- Si (silicon), substitutional Ag impurity, [defect] = 1×10²⁰ cm⁻³, q = +1, ignoring scattering from mobile carriers: PBEsol (partly with r²SCAN force constants) + T-matrix and Boltzmann transport (remark: the same calculation in r2SCAN missed its lab check on dopants that give free carriers; may not be converged in the phonon mesh; rough, as its electronic state depends on the k-points; the force constants are rough; sensitive to a small gap between the defect's levels) lattice thermal conductivity (T = 300 K, boundary mean free path Λ<sub>b</sub> = 20 nm) 10.1 W/(m K), lattice thermal conductivity (T = 300 K, boundary mean free path Λ<sub>b</sub> = 100 nm) 16.0 W/(m K), lattice thermal conductivity (T = 300 K, boundary mean free path Λ<sub>b</sub> = 1000 nm) 20.6 W/(m K)
- zinc-blende Ge<sub>0.5</sub>Si<sub>0.5</sub>, substitutional Ga impurity at the Si site, ordered model, q = -1, n<sub>def</sub> = 1×10²⁰ cm⁻³, without phonon-carrier scattering: PBEsol (partly with r²SCAN force constants) + T-matrix and Boltzmann transport (remark: the same calculation in r2SCAN missed its lab check on dopants that give free carriers; the real, disordered material conducts heat much less well) lattice thermal conductivity at 300 K with defect scattering from the mass difference only 81.5 W/(m K), κ<sub>L</sub> (300 K, defect IFC perturbation only) 90.8 W/(m K)
- GaN (gallium nitride), substitutional B impurity at the Ga site, 1 × 10²⁰ neutral defects per cubic centimeter: HSE06 (partly with r²SCAN force constants) + T-matrix and Boltzmann transport (remark: the same calculation in r2SCAN missed its lab check; from a small supercell, whose images affect the defect strongly) phonon thermal conductivity normal to the c-axis at 300 K 160 W/(m K), κ<sub>ph</sub>(300 K) along c 153 W/(m K)
- 4H-silicon carbide, substitutional Pd impurity at the C site, 4H, hex. C site, net charge +2, excl. free-carrier scattering, orientation avg.: HSE06 (partly with r²SCAN force constants) + T-matrix and Boltzmann transport (remark: the same calculation in r2SCAN missed its lab check on dopants that give free carriers; the defect's scattering is probably a little low; rough, as it's largely extrapolated to long waves; from a small supercell, whose images affect the defect strongly) lattice thermal conductivity at 300 K for a defect concentration of 1 × 10²¹ cm⁻³ 37.8 W/(m K)
- rhombohedral ZnInGaO<sub>4</sub> (indium gallium zinc oxide) (R3m, rhombohedral), substitutional Be impurity at the Ga site, ordered model, q = -1, n<sub>def</sub> = 1×10²⁰ cm⁻³, without phonon-carrier scattering: HSE06 (partly with r²SCAN force constants) + T-matrix and Boltzmann transport (remark: the same calculation in r2SCAN missed its lab check on dopants that give free carriers; the defect's scattering is probably a little low; the real, disordered material conducts heat much less well) phonon thermal conductivity normal to the c-axis at 300 K 23.8 W/(m K), κ<sub>ph</sub>(300 K) along c 17.6 W/(m K)
- α-gallium oxide, Fe at an interstitial site, isotropic average, +2 charge state, 4 unpaired spins, electron-phonon scattering not included: HSE06 (partly with r²SCAN force constants) + T-matrix and Boltzmann transport (remark: the same calculation in r2SCAN missed its lab check on dopants that give free carriers; the defect's scattering is probably a little low; leaves out scattering by the defect's spin or reorientation) κ<sub>L</sub> at 300 K with 1 × 10¹⁷ defects/cm³ 14.7 W/(m K), phononic thermal conductivity at 300 K with 1 × 10¹⁸ defects per cubic centimeter 14.6 W/(m K), 300 K lattice thermal conductivity at a defect density of 1E19 cm-3 14.2 W/(m K), lattice contribution to the thermal conductivity at 300 K with 1 × 10²⁰ defects per cm³ 11.5 W/(m K), lattice thermal conductivity at 300 K for a defect concentration of 1 × 10²¹ cm⁻³ 6.22 W/(m K)
- GaAs (gallium arsenide), substitutional Ge impurity at the Ga site, [defect] = 1×10²⁰ cm⁻³, q = +1, ignoring scattering from mobile carriers: PBEsol (partly with r²SCAN force constants) + T-matrix and Boltzmann transport (remark: the same calculation in r2SCAN missed its lab check on dopants that give free carriers; the defect's scattering is probably a little low) κ<sub>L</sub> (300 K, defect IFC perturbation only) 34.1 W/(m K)
- AlN (aluminum nitride), substitutional Ti impurity at the Al site, charge state 0, 1 unpaired electron, defect density 1e20 cm⁻³, isotropic average: r²SCAN + T-matrix and Boltzmann transport (remark: this method missed its lab check; leaves out scattering by the defect's spin or reorientation) lattice thermal conductivity (T = 300 K, boundary mean free path Λ<sub>b</sub> = 20 nm) 30.2 W/(m K), lattice thermal conductivity (T = 300 K, boundary mean free path Λ<sub>b</sub> = 100 nm) 63.9 W/(m K), lattice thermal conductivity (T = 300 K, boundary mean free path Λ<sub>b</sub> = 1000 nm) 104 W/(m K)